First-principles data

Crystal & Case & Functional & Remark & Initial-state O 1s core-level binding energy shift relative to the O average in the defect-free film [eV] & O 1s binding energy shift in the initial-state approximation, relative to the same atom without the defect [eV] \\
\hline
a-GaZnO (Ga:Zn = 1:1) & O atom (bonded to 2 Ga and 2 Zn; to 2 Ga and 1 Zn without the defect; 2.69 Å from the defect) at an O vacancy (charge +2; the missing O was bonded to 1 Ga and 3 Zn; nearest metals Zn at 2.0 Å, Zn at 2.3 Å, Zn at 2.5 Å, Ga at 3.2 Å and Ga at 3.2 Å) & r2SCAN meta-GGA & not checked against measurements; a learned potential made the glass; includes a lasting rearrangement of the glass; without the cell's charged background, about 0.2 eV higher per unit of positive charge; with the core hole its sign may differ & 0.77 & 0.87 \\
non-crystalline In–Ga–Zn oxide with [In]:[Ga]:[Zn] = 3:1:1 & O atom (bonded to 3 Ga; 2.84 Å from the defect) at an O vacancy (charge +2; the missing O was bonded to 2 In and 2 Zn; nearest metals Zn at 2.2 Å, Zn at 2.7 Å, In at 2.9 Å, Ga at 3.1 Å and Ga at 3.1 Å) & r2SCAN meta-GGA & not checked against measurements; a learned potential made the glass; without the cell's charged background, about 0.2 eV higher per unit of positive charge; with the core hole its sign may differ & 0.82 & 0.09 \\
low-density a-InGaZnO4 (ρ = 5.53 g/cm³) & O atom (bonded to 1 In, 1 Ga and 1 Zn; 2.86 Å from the defect) at an O vacancy (charge +2; the missing O was bonded to 2 Ga and 1 Zn; nearest metals Ga at 1.8 Å, Zn at 2.0 Å, Ga at 2.1 Å, Ga at 3.3 Å and Ga at 3.7 Å) & r2SCAN meta-GGA & not checked against measurements; a learned potential made the glass; without the cell's charged background, about 0.2 eV higher per unit of positive charge; with the core hole its sign may differ & 0.53 & 0.77 \\
non-crystalline In–Ga–Zn oxide with [In]:[Ga]:[Zn] = 2:2:1 & O atom (bonded to 2 In and 1 Ga; 2.90 Å from the defect) at interstitial H (charge -1; as a hydroxyl; nearest metals In at 2.6 Å, Ga at 2.7 Å, In at 2.8 Å, In at 2.9 Å and In at 2.9 Å) & r2SCAN meta-GGA & not checked against measurements; a learned potential made the glass; the structure isn't a minimum in HSE06; metals trap two of the electrons, and in HSE06 such forms are almost never as stable as charge +1; includes a lasting rearrangement of the glass; without the cell's charged background, about 0.2 eV higher per unit of positive charge; with the core hole its sign may differ & -0.08 & -0.08 \\
non-crystalline In–Ga–Zn oxide with [In]:[Ga]:[Zn] = 2:1:2 & O atom (bonded to 4 In and 1 Zn; 3.65 Å from the defect) at an O vacancy (charge +2; the missing O was bonded to 2 Ga and 1 Zn; nearest metals Zn at 2.1 Å, Ga at 2.3 Å, Ga at 2.8 Å, Zn at 3.1 Å and In at 3.1 Å) & r2SCAN meta-GGA & not checked against measurements; a learned potential made the glass; without the cell's charged background, about 0.2 eV higher per unit of positive charge; with the core hole its sign may differ & -0.17 & -0.03 \\
non-crystalline In–Ga–Zn oxide with [In]:[Ga]:[Zn] = 5:1:3 & O atom (bonded to 3 In; 3.07 Å from the defect) at an O vacancy holding two H (charge 0; as two H on metals; the missing O was bonded to 3 In and 1 Zn; nearest metals In at 2.0 Å, In at 2.5 Å, Zn at 2.5 Å, In at 2.7 Å and In at 2.8 Å) & r2SCAN meta-GGA & not checked against measurements; a learned potential made the glass; includes a lasting rearrangement of the glass; with the core hole its sign may differ & -0.10 & 0.06 \\
a-InGaO (In:Ga = 1:5) & O atom (neighbours Ga at 2.00 Å (which has 3 O), Ga at 2.04 Å (5 O), Ga at 2.05 Å (4 O), In at 2.21 Å (5 O); 2.58 Å from the defect) at an O vacancy holding one H (charge +1; as H on metal; the missing O was bonded to 3 Ga; nearest metals Ga at 2.0 Å, Ga at 2.2 Å, Ga at 2.7 Å, Ga at 3.0 Å and Ga at 3.3 Å) & r2SCAN meta-GGA & not checked against measurements; a learned potential made the glass; includes a lasting rearrangement of the glass; without the cell's charged background, about 0.2 eV higher per unit of positive charge; with the core hole its sign may differ & 0.82 & 1.14 \\
amorphous In-Ga-Zn oxide (In:Ga:Zn = 2:1:1) & O atom (neighbours Ga at 1.84 Å (which has 4 O), In at 2.15 Å (5 O), In at 2.16 Å (6 O); 3.11 Å from the defect) at an O vacancy holding one H (charge -1; as H on metal; the missing O was bonded to 2 In and 1 Ga; nearest metals Ga at 1.5 Å, In at 1.7 Å, In at 2.3 Å, Ga at 3.8 Å and In at 3.9 Å) & r2SCAN meta-GGA & not checked against measurements; a learned potential made the glass; metals trap two of the electrons, and in HSE06 such forms are almost never as stable as charge +1; without the cell's charged background, about 0.2 eV higher per unit of positive charge; with the core hole its sign may differ & -0.20 & -0.37 \\